Computed values

Compound & Space group & Method & Result \\
\hline
rhombohedral Au6TeO6 & No. 148 & MACE-MPA-0 (machine-learned potential) & ΔH_f -0.3 eV/atom \\
tetragonal LaPdGeP & No. 129 & PBEsol & electronic density of states near the Fermi level (within about 0.2 eV) 0.493 states/eV per atom; G_VRH 37.91 GPa; Young's modulus (Voigt–Reuss–Hill average) 99.68 GPa; C11 132.1 GPa; C12 77.89 GPa; C13 56.20 GPa \\